Simulation summary

formula & symmetry & functional & result \\
\hline
Ca$_2$NiO$_3$Br & #129 & r2SCAN+rVV10 & mass per unit volume 4.32 g/cm^3; energy above the convex hull of competing phases 27 meV atom⁻¹; cohesion energy 5.08 eV/atom; DOS at the Fermi level 0.15 per eV per atom \\
Ba3Pd2 & P63/mmc & r2SCAN & mass per unit volume 5.07 g/cm^3; energy above the convex hull of competing phases 36 meV atom⁻¹; cohesion energy 3.33 eV/atom; DOS at the Fermi level 0.37 per eV per atom \\
dysprosium oxychloride & #129 & r2SCAN & mass per unit volume 7.08 g/cm^3; energy above the convex hull of competing phases 12 meV atom⁻¹ \\
PtGaAl & #216 & r2SCAN & mass per unit volume 9.38 g/cm^3; cohesion energy 4.84 eV/atom; DOS at the Fermi level 0.364 per eV per atom \\
NaLa$_2$Th$_2$Pa & #164 & r2SCAN & mass per unit volume 8.38 g/cm^3; energy above the convex hull of competing phases 91 meV atom⁻¹; cohesion energy 4.44 eV/atom; DOS at the Fermi level 1.10 per eV per atom \\
MgMnGa$_2$N$_4$ & #31 & r2SCAN & mass per unit volume 4.91 g/cm^3; energy above the convex hull of competing phases 198 meV atom⁻¹; cohesion energy 4.27 eV/atom; DOS at the Fermi level 0.12 per eV per atom \\
Sr$_2$Zr$_3$N$_5$ & #11 & r2SCAN & mass per unit volume 6.11 g/cm^3; energy above the convex hull of competing phases 28 meV atom⁻¹; cohesion energy 6.08 eV/atom; DOS at the Fermi level 0.17 per eV per atom \\
IrBe2Al & F-43m & r2SCAN & mass per unit volume 8.58 g/cm^3; cohesion energy 4.93 eV/atom; DOS at the Fermi level 0.325 per eV per atom \\